Within r2SCAN+rVV10, K₂Se₅S₄ (P1) is found to have a formation energy of -0.39 eV/atom.
PtGeSe₄ (C2/m) was studied in r2SCAN+rVV10, where its electron mass (along b) equals 0.55 m_e, its electron mass (at 33° from c) equals 0.69 m_e and its electron mass (at 33° from the normal to the bc plane) equals 0.79 m_e.
C14 WBe₂ was studied in r2SCAN, where its reflectance (450 nm) equals 52 %, its reflectance (550 nm) equals 56 %, its reflectance (633 nm) equals 58 % and its reflectance (650 nm) equals 58 %.
Within r2SCAN+rVV10, Ba₂NiAs₃ (Fmmm) is found to have an interband ε2 (3 eV) of 8.2 and an interband ε2 (5 eV) of 5.9.
Within r2SCAN, Ta4Mo3Pt (Pmmm) is found to have a wavelength (dip in reflectance) of 390 nm and a reflectance (dip in reflectance) of 50 %.
K₂PbBr₆ (P2₁/c) was studied in r2SCAN+rVV10, where its nearest neighbours (Pb–Br) equals 2.71 Å and its nearest neighbours (K–Br) equals 3.29 Å.
Sc₅Ni₂Sb (I4/mcm) was studied in r2SCAN, where its bulk modulus equals 80 GPa.
C₂₄H₃₈N₆O₄P₂PdS₄ (P1̄) was studied in HSE06, where its theoretical least direct gap equals 3.25 eV and its theoretical band gap with spin-orbit coupling equals 3.24 eV.
Within r2SCAN, MgZn₂P₂ (P3̄m1) is found to have a bulk modulus of 80 GPa.
Within r2SCAN, Zr₂V₃Mo (R3̄m) is found to have an absorption of a small sphere in water (400 to 700 nm) of 10 μm²/μm³ and an absorption of a small sphere in water (700 to 1350 nm) of 3.6 μm²/μm³.
FrAsO₂ (Pbcm) was studied in r2SCAN, where its theoretical least direct gap equals 4.25 eV, its theoretical band gap with spin-orbit coupling equals 4.21 eV and its theoretical least direct gap with spin-orbit coupling equals 4.24 eV.
BaMg₂O₃ (Immm) was studied in r2SCAN+SOC, where its valence spin splitting equals 0.00 meV, its valence spin splitting coefficient α equals 0.00 eV Å, its conduction spin splitting equals 0.00 meV and its conduction spin splitting coefficient α equals 0.00 eV Å.
NaScCl₄ (Pbcn) was studied in r2SCAN+rVV10 shifted to the HSE06 gap, where its refractive index at 589 nm (along a) equals 1.78, its refractive index at 589 nm (along b) equals 1.79 and its refractive index at 589 nm (along c) equals 1.78.
Ca₃Pd₂Sn₃ (C2/m) was studied in r2SCAN, where its colour CIELAB (L*) equals 78, its colour CIELAB (a*) equals 2, its colour CIELAB (b*) equals 8 and its colour CIELAB (C*) equals 8.
Mg4Ni2Sn5 (P2/m) was studied in r2SCAN, where its states at Fermi level with spin-orbit coupling equals 0.34 per eV per atom.
Within r2SCAN+rVV10, C₂₂H₁₈Cl₂N₂Pd (P1̄) is found to have a nearest neighbours (H–C) of 1.08 Å, a nearest neighbours (N–C) of 1.34 Å, a nearest neighbours (C–C) of 1.38 Å, a nearest neighbours (N–Pd) of 2.02 Å and a nearest neighbours (Pd–Cl) of 2.32 Å.
silver indium tungsten oxide (C2/c) was studied in r2SCAN, where its electrons per atom (filled shells, Ag 4d) equals 9.9, its band centre from the valence band top (filled shells, Ag 4d) equals -1.27 eV, its electrons per atom (filled shells, In 5s) equals 0.5, its band centre from the valence band top (filled shells, In 5s) equals -6.69 eV, its electrons per atom (filled shells, In 5p) equals 0.7 and its band centre from the valence band top (filled shells, In 5p) equals -5.20 eV.
La6Ni6P17 (I-43m) was studied in r2SCAN, where its absorption of a small sphere in water (400 to 700 nm) equals 9.7 μm²/μm³ and its absorption of a small sphere in water (700 to 1350 nm) equals 2.7 μm²/μm³.
Within r2SCAN, Pr₂OSe₂ (P2₁/c) (remark: 4f levels left out) is found to have an energy above hull of 5 meV/atom and a density of 6.29 g/cm³.
aluminium monotelluride (P3̄m1) was studied in r2SCAN+rVV10, where its bulk modulus equals 24 GPa.
K7O2Br3 (I4/mmm) was studied in r2SCAN+rVV10, where its hole mass (in the ab plane) equals 1.3 m_e.
Within r2SCAN, Sc₄Ge₂Sb (I4̄2d) is found to have a quadrupole coupling size (Ge) of 26.6 MHz, a highest NQR line (Ge) of 4.05 MHz, a field gradient Vzz (Sb) of 7.80 ×10²¹ V/m², a field gradient's asymmetry (Sb) of 0.00, a quadrupole coupling size (Sb) of 102 MHz and a highest NQR line (Sb) of 30.7 MHz.
NaMgCl3 (R-3) was studied in r2SCAN, where its mean Bader charge (Na) equals 0.89 e, its mean Bader charge (Mg) equals 1.74 e and its mean Bader charge (Cl) equals -0.88 e.
Li₄CeNp₃S₈ (R3̄m) was studied in HSE06, where its theoretical band gap equals 1.49 eV.
Within r2SCAN, NbNi₁₄Sn (P4/mmm) is found to have a plasma frequency of 2.69 eV, a rms Fermi velocity of 1.92 ×10⁵ m/s, a resistivity times mean free path of 16.2 ×10⁻¹⁶ Ω m², a lowest plasma frequency of 2.45 eV, a highest plasma frequency of 2.80 eV and a resistivity times mean free path along best axis of 15.5 ×10⁻¹⁶ Ω m².
Within r2SCAN, Sr₂ScO₄ (I4/mmm) is found to have a plasma frequency of 1.26 eV, a rms Fermi velocity of 1.38 ×10⁵ m/s, a resistivity times mean free path of 48.4 ×10⁻¹⁶ Ω m², a lowest plasma frequency of 1.17 eV, a highest plasma frequency of 1.43 eV and a resistivity times mean free path along best axis of 40.9 ×10⁻¹⁶ Ω m².
Within r2SCAN, barium tellurite (P2₁/m) is found to have an electrons per atom (filled shells, Ba 5p) of 5.9, a band centre from the valence band top (filled shells, Ba 5p) of -10.68 eV, an electrons per atom (filled shells, Te 5s) of 1.2, a band centre from the valence band top (filled shells, Te 5s) of -7.98 eV, an electrons per atom (filled shells, Te 5p) of 2.0 and a band centre from the valence band top (filled shells, Te 5p) of -3.98 eV.
CsBaPTe4 (P21/m) was studied in r2SCAN+rVV10, where its nearest neighbours (P–Te) equals 2.43 Å, its nearest neighbours (Ba–Te) equals 3.46 Å and its nearest neighbours (Cs–Te) equals 3.89 Å.
Within r2SCAN, YbCuGe (P6₃/mmc) is found to have an interband ε2 (0.5 eV) of 45, an interband ε2 (0.75 eV) of 27, an interband ε2 (1 eV) of 19, an interband ε2 (1.25 eV) of 40, an interband ε2 (1.5 eV) of 33 and an interband ε2 (2 eV) of 15.
Cu₂HgSnS₄ (Pmn2₁) was studied in r2SCAN, where its bulk modulus equals 70 GPa.
Within r2SCAN+rVV10 shifted to the HSE06 gap, C₂₄H₂₄N₂O₁₂ (P1̄) is found to have a theoretical onset above band gap of 0.01 eV, an onset of direct absorption at 10 per μm of 2.17 eV, a direct absorption at 589 nm of 0.00 per μm and an efficiency of an ideal solar cell 0.5 μm thick by direct absorption of 10.7 %.
Mg₂Zn₂Al₃ (C2/m) was studied in r2SCAN, where its field gradient Vzz (Mg) equals -0.81 ×10²¹ V/m², its field gradient's asymmetry (Mg) equals 0.30, its quadrupole coupling size (Mg) equals 3.89 MHz, its highest NQR line (Mg) equals 1.15 MHz, its field gradient Vzz (Zn) equals -1.06 ×10²¹ V/m² and its field gradient's asymmetry (Zn) equals 0.23.